Calculated properties

CsCl-type ZnY by DFT-r2SCAN → electron-phonon coupling constant λ 0.573, electrons' mean free path at 300 K 3.053 nm
W₃Cu (space group Pm3̄m, #221) by DFT-r2SCAN → electron-phonon coupling constant λ 0.439, electrons' mean free path at 300 K 7.750 nm
rock-salt hafnium monocarbide (space group Fm3̄m, #225), (110) in-plane biaxial strain of +0.5% by DFT-PBEsol → electron-phonon coupling constant λ 0.180, electrons' mean free path at 300 K 23.43 nm
B2 CuSc (space group Pm-3m) by DFT-PBEsol → electron-phonon coupling constant λ 0.423, electrons' mean free path at 300 K 4.605 nm